formula  space group  system  method  remark  result
MoPd<sub>4</sub>Au<sub>3</sub>  No. 139  -  PET-OMat-S (machine-learned potential)  -  Voigt–Reuss–Hill shear modulus 53.39 GPa; isotropic Young's modulus in the Voigt–Reuss–Hill (VRH) scheme 144.3 GPa; ω<sub>max</sub>(Γ) of the simulation cell 203.0 1/cm; ν<sub>H</sub> 0.352; longitudinal wave velocity of the polycrystalline aggregate 4.049 km/s; aggregate shear-wave velocity V<sub>S</sub> 1.936 km/s
KGaGeO<sub>4</sub>  No. 82  -  MACE-MPA-0 (machine-learned potential)  -  elastic modulus C<sub>44</sub> 21.83 GPa; ν<sub>H</sub> 0.283; longitudinal wave velocity of the polycrystalline aggregate 4.737 km/s; aggregate shear-wave velocity V<sub>S</sub> 2.604 km/s; Debye temperature from elastic wave velocities 336.3 K
NbPd<sub>2</sub>Au  No. 166  -  PET-MAD-S 1.6 (machine-learned potential)  -  Voigt–Reuss–Hill shear modulus 17.25 GPa; isotropic Young's modulus in the Voigt–Reuss–Hill (VRH) scheme 49.73 GPa; elastic modulus C<sub>11</sub> 168.0 GPa; elastic modulus C<sub>12</sub> 143.7 GPa; elastic modulus C<sub>13</sub> 109.3 GPa; elastic modulus C<sub>33</sub> 216.8 GPa
Mn<sub>5</sub>Pt  No. 65  under +2.25% shear between [001] and [100]  r2SCAN  -  net magnetic moment μ 0.00 μ_B/atom
LuSeO<sub>3</sub>F  No. 2  -1.5% equibiaxial strain in (001)  PET-OMat-S (machine-learned potential)  doubtful  strain energy E<sub>s</sub> 4.084 meV per atom; direction-averaged in-plane stress σ<sub>ip</sub> (positive for tension) -2.411 GPa
TiGeO<sub>4</sub>  No. 82  -  PBEsol+DMFT  -  calculated E<sub>g</sub> 5.87 eV
La<sub>2</sub>Ni<sub>2</sub>SnSiAs<sub>2</sub>  No. 99  -  r2SCAN  -  average volume per atom 21.7 Å³/atom
Ca<sub>2</sub>Lu<sub>2</sub>O<sub>5</sub>  No. 123  -  SOGGA  -  CBM effective mass 0.37 m0
B<sub>7</sub>N<sub>3</sub>P<sub>3</sub>As  No. 44  -  r2SCAN  -  density 3.640 g/cc; ⟨d<sub>NN</sub>⟩ 1.792 Å; unit-cell parameter a 2.975 Å; unit cell dimension b 2.982 Å; cell parameter along the c axis 29.37 Å; average distance from the B site to its first coordination shell 1.816 Å
C<sub>4</sub>H<sub>4</sub>Cl<sub>2</sub>  No. 2  -  rVV10  -  enthalpy of formation -0.12 eV per atom
C<sub>4</sub>N<sub>5</sub>S<sub>3</sub>  No. 2  +2% equibiaxial strain in (100)  rVV10  -  D(E) averaged from about 0.4 eV below to about 0.4 eV above E<sub>F</sub> 0.182 states/eV per atom; strain energy E<sub>s</sub> 0.967 meV per atom; direction-averaged in-plane stress σ<sub>ip</sub> (positive for tension) 0.606 GPa
Au<sub>7</sub>Cu<sub>2</sub>In<sub>2</sub>  No. 71  +1.5% equibiaxial strain in (001)  r2SCAN  -  average volume per atom 18.1 Å³/atom